Computed values

[optB88-vdW//rev-vdW-DF2] loss of C₂H₅ from adsorbed Al(C₂H₅)₃, giving Al(C₂H₅)₂* and C₂H₅*, on Al-terminated Al₃Ta(110) already carrying 5.0 C₂H₅ per nm², surface cell area 1.4 nm² (remark: the same calculation in rev-vdW-DF2 missed its lab check on clean surfaces' barriers; the layer rearranges into a higher form than its reference, and a lower one may exist; no saddle, and the path may rise further): apparent activation energy along the proposed path, relative to the reactant in the gas phase = 1.34 eV
[optB88-vdW//rev-vdW-DF2] the reaction O2* → 2 O* on Ir(211) precovered with 1.8 CH2CHCH2 per nm², 1.09 nm² cell (remark: the same calculation in rev-vdW-DF2 missed its lab check on clean surfaces' barriers; any barrier to entering the layer is left out; no saddle was found on the path): apparent activation energy along the proposed path, relative to the reactant in the gas phase = -2.63 eV
[r2SCAN+rVV10//rev-vdW-DF2] SiH₃N(CH₃)₂* → SiH₂N(CH₃)₂* + H* on Mo-precovered, Si-terminated tetragonal MoSi₂(112) (19.4 Mo/nm²), surface cell area 1.24 nm² (remark: the same calculation in rev-vdW-DF2 missed its lab check on clean surfaces' barriers; the surface itself rearranges; the layer rearranges into a lower form than its reference; the barrier may be far too high, as the top wasn't joined to the reactant; no saddle, as the path falls straight to the products; further bonds break past the saddle): apparent activation energy along the proposed path, relative to the reactant in the gas phase = -3.67 eV